Calculated properties

Formula & Space group & Case & Functional & Remark & Electron effective mass [m_e] \\
\hline
In$_{2}$BP$_{2}$As & #44 & - & DFT-PBE & - & 0.28 \\
Li$_{4}$GeCO$_{6}$ & #5 & external pressure of 16 GPa & mBJ & - & 2.07 \\
In3GaSe3S & P3m1 & +1% biaxial strain in the (0001) plane & DFT-r2SCAN & - & 0.11 \\
hafnium germanate & #115 & - & DFT-PBEsol & - & 0.25 \\
Pb$_{3}$Ti$_{2}$SnO$_{9}$ & #8 & - & DFT-PBE & doubtful & 0.90 \\
SnGeSi2O8 & Immm & +2% uniaxial strain along [100] & DFT-PBEsol & - & 0.29 \\
BaSrHfPbO$_{6}$ & #25 & - & DFT-PBE & - & 0.29 \\
MgCd$_{2}$Se$_{2}$Te & #156 & - & DFT (LDA) & - & 0.06 \\
luzonite Ga$_{0.75}$Al$_{0.25}$As & - & biaxially strained by +2.4% in the (001) plane, cell otherwise fixed & DFT-r2SCAN & - & 0.06 \\
Hf$_{2}$TiSiO$_{8}$ & #119 & - & DFT-PBE & - & 1.70 \\
ordered Cd$_{0.5}$Zn$_{0.5}$Se & #186 & ε$_{biax}$ = -3% in the (0001) plane & vdW-DF-C09 & - & 0.08 \\
GaAl$_{6}$P$_{7}$ & #8 & - & DFT-PBEsol & doubtful & 0.32 \\